DFT results

At the r2SCAN level, C14H15NO2S [P-1] shows an E$_g$ (r2SCAN, no SOC) of 4.32 eV.
At the r2SCAN level, BaAu$_2$O$_4$ [I4$_1$/a] shows an E$_g$ (r2SCAN, no SOC) of 1.84 eV.
According to r2SCAN, Te2I2Br2 [P1] has an E$_g$ (r2SCAN, no SOC) of 1.28 eV.
According to r2SCAN, Ba$_4$AgTa$_3$O$_{12}$ [Im$\bar{3}$m] has an E$_g$ (r2SCAN, no SOC) of 1.18 eV.